Simulation summary

Na4CdP2 (R-3m), (0001) surface / r2SCAN / γ$_{surf}$ 0.24 J/m²
cubic NdCu3Ni4O12 (Im-3, no. 204) / r2SCAN / shear modulus G 101 GPa / E-modulus 263 GPa
AgZnInSe$_{3}$ (Cm) / ensemble Monte Carlo (on r2SCAN's valleys corrected by HSE06) / drop in electron drift velocity from its peak to its value at twice the peak field 30 % / electron v$_{d}$,max 1.90 10⁷ cm/s / E-field to attain 90% of max. electron velocity 12 kV/cm / Monte Carlo electron mobility along the field 1700 cm2/V·s / field E$_{peak}$ of maximum electron drift velocity 16 kV/cm / average electron velocity over the first 50 nm at 100 kV/cm 4.29 10⁷ cm/s
Sc$_{3}$P$_{2}$Te (Immm) / r2SCAN / spectral bandwidth of optical hyperbolicity 0.00 eV / chroma in the L*a*b* color space 5 / L* 65 / a* value 0.00 / b* component in CIE L*a*b* color space -5 / lowest plasma energy ħω_p over all polarisations 3.30 eV
In2V2O7 (C2/m) / r2SCAN+U / minimum optical phonon frequency at q = 0 110 cm⁻¹
Ti$_{3}$ZnO (Cmcm) / r2SCAN / λ$_{L}$ (clean limit) 70 nm / ξ$_{0}$ (clean limit, r2SCAN + any SOC correction) 542 nm / product λ⟨ω²⟩ of EPC constant and mean square phonon frequency in r2SCAN, with any SOC correction 356 meV² / ω$_{log}$ (r2SCAN, with any SOC correction) 23.9 meV
Ni$_{3}$PtSi$_{4}$ (P2$_{1}$/m) / r2SCAN with the coupling to phonons / linear specific heat coefficient at the r2SCAN level 6.59 mJ/(mol K²)
Rb2HgSnSe4 (I-42m) / derived from AMSET without the carriers' screening of phonons (r2SCAN's bands fitted to HSE06's, with spin-orbit coupling), and from the phonons' Boltzmann equation (r2SCAN+rVV10) / ZT_max (n-type, T = 900 K, κ$_{ph}$ scaled from 300 K) 1.43
Ag$_{2}$HgGeSeS$_{3}$ (Pmn2$_{1}$) / r2SCAN / enthalpy of formation -0.28 eV per atom
ScZrPb (P4/nmm) / r2SCAN / shear modulus G 35 GPa / E-modulus 92 GPa
SrCuTeF (P4/nmm) / r2SCAN+rVV10 / enthalpy of formation -2.14 eV per atom
Hg$_{3}$SeS$_{2}$ (Imm2) / HSE06 / calculated band gap E$_{g}$ 0.12 eV
Th$_{4}$SbTe$_{3}$ (P4/mmm) / r2SCAN+rVV10 / density ρ 10.46 g/cc / energy above the convex hull of competing phases 16 meV atom⁻¹ / crystal binding energy relative to isolated atoms 5.68 eV per atom / DOS at E$_{F}$ 0.52 per eV per atom
HfZrSb (I4/mmm) / r2SCAN / calculated band gap E$_{g}$ 0.00 eV
ordered Ba$_{0.2}$Sr$_{0.8}$O (C2/m) / r2SCAN / density ρ 5.24 g/cc / energy above the convex hull of competing phases 17 meV atom⁻¹ / crystal binding energy relative to isolated atoms 5.26 eV per atom
Ca$_{3}$(BO$_{3}$)As (P6$_{3}$/mmc) / r2SCAN / volume 16.9 A^3/atom